First-principles data

Crystal  Symmetry  System  Method  Remark  Result
2-atom zinc cluster adsorbed on the α-cristobalite SiO₂(101) surface bearing 2.4 trimethylsiloxy and 2.4 OH groups per nm²  -  lowest-energy isomer identified, without surface reaction  rev-vdW-DF2  the same calculation in r2SCAN+rVV10 missed its lab check; may include a change of the surface itself; an atom lies within the surface; a cluster changed between flat and heaped in this method; the flat form isn't level  energy per atom relative to the bulk metal 0.97 eV; binding energy per atom against free atoms (positive if bound) 0.14 eV
amorphous In-Ga-Zn oxide (In:Ga:Zn = 2:3:1)  -  O atom (bonded to 2 In and 1 Ga; 3.26 Å from the defect) at an O vacancy (charge 0; the missing O was bonded to 3 In and 1 Ga; nearest metals In at 1.7 Å, In at 2.3 Å, Ga at 2.5 Å, Ga at 2.8 Å and In at 2.8 Å)  r²SCAN  not checked against measurements; a learned potential made the glass; with the core hole its sign may differ  initial-state O 1s binding-energy shift (relative to its element's mean in the defect-free film) -0.34 eV; initial-state O 1s binding-energy shift (relative to the same atom without the defect) -0.20 eV
reaction Cu(hfac)(cod)(g) + 5/2 H2(g) + 4 O2(g) → Cu(s) + cod(g) + 5 CO2(g) + 6 HF(g)  -  cod: 1,5-cyclooctadiene, hfac: hexafluoroacetylacetonate  r2SCAN+rVV10//rev-vdW-DF2  this method missed its lab check, putting depositions too far uphill  electronic reaction energy -18.77 eV; reaction free energy with each gas at 1 bar (200 °C) -21.84 eV; reaction free energy with each gas at 1 bar (300 °C) -22.53 eV; reaction free energy with each gas at 1 bar (400 °C) -23.22 eV
6-fold site of α-AlF₃(011̄2)  -  ligand transfer F* + SiHCl(CH3)2 → H* + SiFCl(CH3)2, which hands H to a top Al atom (originally bonded to 6 F), lateral cell area of 1.92 nm²  transition-state theory on HSE06-D3(BJ)//r2SCAN+rVV10  r2SCAN+rVV10 missed its lab check on barriers; a higher saddle may lie on the way; a lower path may exist; the barrier may be largely the molecule's release from another site; the products lie above the transition state  log10 of the rate of crossing the barrier in s⁻¹ (from the gas at 1 Torr, per free site, 150 °C) -1.1; log10 of the rate of crossing the barrier in s⁻¹ (from the gas at 1 Torr, per free site, 250 °C) -1.0; log10 of the rate of crossing the barrier in s⁻¹ (from the gas at 1 Torr, per free site, 350 °C) -0.9; log10 of the rate constant of crossing the barrier in s⁻¹ (from the adsorbed state, 150 °C) -0.4; log10 of the rate constant of crossing the barrier in s⁻¹ (from the adsorbed state, 250 °C) 1.9; log10 of the rate constant of crossing the barrier in s⁻¹ (from the adsorbed state, 350 °C) 3.4
hfac ligand transfer from SiH₂OC(CF₃)(CHC(CF₃)(O))* to the Ir(100) surface to give SiH₂*  -  hfac: hexafluoroacetylacetonate  rev-vdW-DF2  the saddle is mainly another motion than the bond's breaking; further bonds break past the saddle  O-Si distance in the transition state (breaking bond) 1.79 Å; magnitude of the transition state's imaginary frequency (rigid slab) 311 cm-1; net Bader charge on the adsorbate in the transition state -0.36 e; zero-point correction to the forward barrier -0.08 eV
amorphous WO3  -  reaction W-O + H2 → W-H + H-O of one molecule with one W-O bond, at one 1.69 Å bond picked as typical, with the attacked W bonded to 5 O, and the leaving O to 1 W  transition-state theory on r2SCAN+rVV10  not checked against measurements; a learned potential made the glass; its cells are open ones, with large voids; the search is unsure in glasses with a metal; reducing the cations instead may be far more favourable; the attacked bond doesn't fully break; no tunnelling or back reaction  log10 of the rate constant in s⁻¹ (once the molecule is beside the bond, 400 °C) -2.8; log10 of the rate per bond in s⁻¹ (in equilibrium with the gas at 1 bar, 400 °C) -6.8; log10 of the rate constant in s⁻¹ (once the molecule is beside the bond, 900 °C) 2.8; log10 of the rate per bond in s⁻¹ (in equilibrium with the gas at 1 bar, 900 °C) -1.1
CH₂CH on the Al-terminated (100) surface of NiAl  -  -  RPBE//rev-vdW-DF2  the same calculation in rev-vdW-DF2 missed its lab check  formation energy (against CH4(g) and H2(g)) 1.85 eV
MgO (magnesium oxide)  Fm3̄m  nearest-neighbor Ti(Mg)–V(O) pair, charge -1, spin 3/2, about C4v symmetry, nucleus: O with 6 Mg at 2.06 to 2.15 Å, 3.57 Å from the atom with the most spin, mean of 4 alike  HSE  -  isotropic ¹⁷O hyperfine coupling a -7.50 MHz; axial ¹⁷O hyperfine coupling b (A∥ = a + 2b) -1.03 MHz; quadrupole coupling eQVzz/h of ¹⁷O 0.25 MHz; field-gradient asymmetry η 0.09; net spin on the atom (in its Voronoi cell) 0.020 electrons; net s spin on the atom (in its PAW sphere) 0.002 electrons
intermediate complex in the ligand exchange AlF₃ + In(CH₃)₃ → Al(CH₃)F₂ + In(CH₃)₂F in the gas phase  -  singlet spin state, old bonds retained alongside the new  ωB97X-D3(BJ)  -  entropy at 298 K and 1 bar relative to the separated reactants -172.7 J/(mol K); total Hirshfeld charge on the first reactant's atoms -0.34 e
(Y, Ta) co-doped BaZrO₃ perovskite (1 Y and 1 Ta on Zr sites per 8 f.u.)  -  most stable ordering found, relaxed to zero stress, space group P4/m, pc axes ordered a ≤ b ≤ c, single domain at 0 K, clamped lattice  GGA-PBEsol  not checked against measurements  permittivity between fields of ±1 MV/cm (along b) 73.3; polarization induced by 1 MV/cm (along b) 6.40 μC/cm²; energy density stored at 1 MV/cm (along b) 3.01 J/cm³
ordered Sc₀.₁₂₅Al₀.₈₇₅N  Cm  Clᵢ center, alloy with an ordered atomic arrangement  DD-RSH-CAM  the guest may have taken a host atom's site; this charge state isn't settled  distance from the Cl atom to its nearest neighbour, Al (charge +4) 2.30 Å
F⁻ attack on a Si(OH)F₂-OSiH₃ cluster representing SiO₂ with Si–O bond rupture in aqueous medium  -  4 additional explicit water molecules, 1 M etchant, associative mechanism  ωB97M-V/SMD//B3LYP-D4  this method missed its lab check; in ωB97M-V/SMD it lies below a neighboring minimum, so is no barrier from that side; the vibrations don't confirm a saddle  Gibbs energy of the first transition state relative to the separated reactants (Si-F forms, 25 °C) 8.5 kJ/mol